Simulation summary

Compound	System	Method	Remark	Change in E_ads with respect to the pristine surface (positive = less strongly bound) [eV]
Mo(CH2CHCHCH2)(CH2CHCCH2) adsorbed on Mo(110) with an O precoverage of 8.0 nm⁻²	surface cell area 1.12 nm²	r2SCAN+rVV10//rev-vdW-DF2	the same calculation in rev-vdW-DF2 missed its lab check on clean surfaces; the layer rearranges into a higher form than its reference, and a lower one may exist; it binds differently on the clean surface	2.27
N2H4 adsorbate on Ru(10-15) precovered with acetylacetonate (acac) at an areal density of 1.8 nm⁻²	1.69 nm² cell, acac: acetylacetonate	optB88-vdW//rev-vdW-DF2	the same calculation in rev-vdW-DF2 missed its lab check on clean surfaces; the clean surface's cell may differ in width	-0.45